Calculated properties

We ran PBEsol on HSE06 geometries on the V<sub>Al</sub>–Zn<sub>Al</sub> center in wurtzite AlN (space group P6<sub>3</sub>mc) (charge -1, spin 3/2, about Cs symmetry, nucleus: N with 3 Al at 1.86 to 1.89 Å, 3.49 Å from the atom with the most spin, mean of 2 alike) and found that its isotropic hyperfine parameter A<sub>iso</sub> of ¹⁴N is 7.03 MHz, its axial part b of the ¹⁴N hyperfine interaction (A∥ = a<sub>iso</sub> + 2b) is 9.56 MHz, its ¹⁴N NQCC is 4.10 MHz and its spin density integrated over the atom's Voronoi cell is 0.641 electrons.
We ran DD-PBE0 on HSE06 geometries on the Mn<sub>Ga</sub>–Cd<sub>Ga</sub> center in wurtzite GaN (charge 0, spin 3/2, about Cs symmetry, nucleus: N with 1 Mn at 1.79 Å, 2 Ga at 1.96 Å and 1 Cd at 2.26 Å, 1.79 Å from the atom with the most spin) and found that its isotropic hyperfine parameter A<sub>iso</sub> of ¹⁴N is -4.07 MHz, its axial part b of the ¹⁴N hyperfine interaction (A∥ = a<sub>iso</sub> + 2b) is -1.64 MHz, its ¹⁴N NQCC is 1.16 MHz and its spin density integrated over the atom's Voronoi cell is -0.085 electrons.
When the Mg<sub>B</sub>–C<sub>B</sub> center in hexagonal BN (at the measured lattice, charge -1, spin 1/2, about C1 symmetry, nucleus: N with 1 C at 1.43 Å and 2 B at 1.44 to 1.51 Å, 1.43 Å from the atom with the most spin) is calculated with PBEsol on HSE06 geometries (remark: this charge is never the stable one), the isotropic hyperfine parameter A<sub>iso</sub> of ¹⁴N is -3.64 MHz, the axial part b of the ¹⁴N hyperfine interaction (A∥ = a<sub>iso</sub> + 2b) is 0.47 MHz, the ¹⁴N NQCC is 2.22 MHz and the spin density integrated over the atom's Voronoi cell is 0.017 electrons.
When the O<sub>N</sub>–Al<sub>Si</sub> center in Si<sub>2</sub>N<sub>2</sub>O (space group Cmc2<sub>1</sub>) (charge -1, spin 1/2, about C1 symmetry, nucleus: N with 3 Si at 1.72 to 1.74 Å, 1.74 Å from the atom with the most spin) is calculated with PBEsol on HSE06 geometries (remark: this charge is never the stable one), the isotropic hyperfine parameter A<sub>iso</sub> of ¹⁴N is 25.3 MHz, the axial part b of the ¹⁴N hyperfine interaction (A∥ = a<sub>iso</sub> + 2b) is 3.14 MHz, the ¹⁴N NQCC is -1.97 MHz and the spin density integrated over the atom's Voronoi cell is 0.066 electrons.
When the Al<sub>Si</sub>–Al<sub>Si</sub> center in β-Si<sub>3</sub>N<sub>4</sub> (space group P6<sub>3</sub>/m) (charge -1, spin 1/2, about Cs symmetry, nucleus: N with 3 Si at 1.74 to 1.75 Å, 2.84 Å from the atom with the most spin, mean of 2 alike) is calculated with DD-PBE0 on HSE06 geometries, the isotropic hyperfine parameter A<sub>iso</sub> of ¹⁴N is 5.79 MHz, the axial part b of the ¹⁴N hyperfine interaction (A∥ = a<sub>iso</sub> + 2b) is 4.48 MHz, the ¹⁴N NQCC is -1.60 MHz and the spin density integrated over the atom's Voronoi cell is 0.077 electrons.
When the N<sub>O</sub>–N<sub>O</sub> center in rock salt MgO (charge -1, spin 1/2, about D2h symmetry, nucleus: N with 6 Mg at 2.09 to 2.12 Å, part of the defect and with the most spin, mean of 2 alike) is calculated with r2SCAN on HSE06 geometries (remark: in a test radical the isotropic part was over 25% off the all-electron value), the isotropic hyperfine parameter A<sub>iso</sub> of ¹⁴N is 27.4 MHz and the axial part b of the ¹⁴N hyperfine interaction (A∥ = a<sub>iso</sub> + 2b) is 21.4 MHz.